First-principles data

Rb2VBr5 (space group I4mm, tetragonal), -0.8% axial strain in the [001] direction by HSE06 → magnetic moment per atom 0.2 μ_B/atom
InCrGaF6 (space group C2, monoclinic) by HSE06 → magnetic moment per atom 0.4 μ_B/atom
MnSeSN3Cl2 (space group P-1, triclinic) by vdW-DF → magnetic moment per atom 0.2 μ_B/atom
FePdNi2N (space group P4/mmm) by PBEsol → magnetic moment per atom 0.8 μ_B/atom
Fe2Co3 (space group P3m1, trigonal), -1% axial strain in the [0001] direction by r²SCAN → magnetic moment per atom 2.2 μ_B/atom
Sr2CoPO6 (space group Fm-3m, cubic) by LDA → magnetic moment per atom 0.4 μ_B/atom
Mn2B2Ga (space group Cmmm, orthorhombic) by PBEsol → magnetic moment per atom 0.1 μ_B/atom
Mn4Rh4Ir3PtSi4 (space group P-43m) by HSE06 → magnetic moment per atom 1.3 μ_B/atom
CoO (space group P6_3mc, hexagonal) by r²SCAN (remark: not the ground state) → magnetic moment per atom 1.5 μ_B/atom
NiAgB2F8 (space group P-3m1, trigonal) by r²SCAN → magnetic moment per atom 0.1 μ_B/atom
FeMg6Ge2 (space group P-62m, hexagonal), (11-20) biaxial strain, ε = -1.5% by r²SCAN → magnetic moment per atom 0.2 μ_B/atom
Ca2NiN2 (space group I4/mmm, tetragonal), [001]–[110] shear strain: +2.4% by mBEEF → magnetic moment per atom 0.0 μ_B/atom